K₂Co(CO₃)₂ [C2/m]; r2SCAN+rVV10; mean atomic volume: 11.7 Å3/atom
RaAgF6 [P-1]; r2SCAN+rVV10; max. atomic moment: 0.39 μ_B; μ_0M_s: 0.00 T; energy change from FM to the most stable non-FM ordering: -2 meV per magnetic atom
FeNi₂Pt [P4/mmm]; r2SCAN+rVV10; max. atomic moment: 3.32 μ_B; μ_0M_s: 1.26 T; magnitude of the spin polarization at the Fermi level: 54 %; energy change from FM to the most stable non-FM ordering: 23 meV per magnetic atom
Cs₂PdBr₅ [I4mm]; HSEsol; max. atomic moment: 0.41 μ_B; μ_0M_s: 0.00 T; energy change from FM to the most stable non-FM ordering: -8 meV per magnetic atom